DFT results

Within GGA-PBEsol, 8H-ZnS (at 6 GPa) is found to have a relative volume change of -6.341 %.